We ran r²SCAN on the (11-21) surface of LaNiIn (space group P-62m) (no spin) and found that its specific surface energy is 0.97 J/m2.
We ran GGA-PBE on a (210) slab of B2 BePd (space group #221) and found that its specific surface energy is 1.78 J/m2.
When the (0001) surface of Pa3O4N2Cl (space group R-3m) is calculated with GGA-PBE, the specific surface energy is 0.30 J/m2.
When a (11-1) slab of BeK₂O₂ (space group #14) is calculated with r²SCAN+rVV10, the specific surface energy is 0.50 J/m2.
We ran r²SCAN+rVV10 on a (100) slab of Sn₃La₄Sb₈ (space group #12) and found that its specific surface energy is 0.71 J/m2.
We ran r²SCAN on a (111) slab of LaLiSb (space group #216) and found that its specific surface energy is 0.51 J/m2.
We ran r²SCAN on a (101) slab of SrLiSF (space group #129) and found that its specific surface energy is 0.75 J/m2.
When the (20-21) surface of YAgGe (space group P-62m) is calculated with GGA-PBE, the specific surface energy is 1.14 J/m2.
When a (112) slab of Ni₂HfSi₂ (space group #139) (spin-unpolarized) is calculated with r²SCAN, the specific surface energy is 2.08 J/m2.
When a (100) slab of SnPdF₈ (space group #12) is calculated with rev-vdW-DF2, the specific surface energy is 0.11 J/m2.
We ran r²SCAN on a (111) slab of Al₂Pt₅Zr (space group #123) and found that its specific surface energy is 1.75 J/m2.
When the (001) surface of Ba3Mo4Ir2P6 (space group I4/mmm) is calculated with GGA-PBE, the specific surface energy is 0.60 J/m2.
We ran r²SCAN on a (001) slab of Rh₉Sc₃Ba₂ (space group #123) (alternative termination) and found that its specific surface energy is 0.86 J/m2.
We ran GGA-PBE on the (021) surface of Ca2La7In3N3 (space group Cmmm) and found that its specific surface energy is 0.86 J/m2.
We ran r²SCAN+rVV10 on the (001) surface of KNi2Ge2 (space group I4/mmm) (no spin) and found that its specific surface energy is 0.50 J/m2.
When a (10-12) slab of Th₂BaSi₆ (space group #191) is calculated with r²SCAN+rVV10, the specific surface energy is 0.92 J/m2.